Computed values

We ran r2SCAN with HSE06 band edges on Li on Zn's site in Cd4ZnS5 [R3m] and found that its unpaired electrons (charge +1) is 0.00, its unpaired electrons (charge 0) is 1 and its unpaired electrons (charge -1) is 0.00.